Within vdW-DF-C09, tetragonal Hf₃Te₂ (hafnium telluride) (I4/mmm, No. 139) (+1.5% (001) biaxial strain) (remark: without LO-TO splitting) is found to have a highest-frequency Γ mode without LO–TO splitting of 175 1/cm. monoclinic Zn₂ScPd₂ intermetallic (C2/m, No. 12) was studied in DFT (PBEsol) (remark: without LO-TO splitting), where its highest-frequency Γ mode without LO–TO splitting equals 233 1/cm. tetragonal lanthanum silver oxysulfide (P4/nmm, No. 129) was studied in DFT (r2SCAN) (remark: without LO-TO splitting), where its highest-frequency Γ mode without LO–TO splitting equals 461 1/cm. cubic Ba₂MnTeO₆ (Fm3̄m, No. 225) (+0.75% (001) biaxial strain) was studied in DFT (r2SCAN) (remark: not the ground state; without LO-TO splitting), where its highest-frequency Γ mode without LO–TO splitting equals 654 1/cm.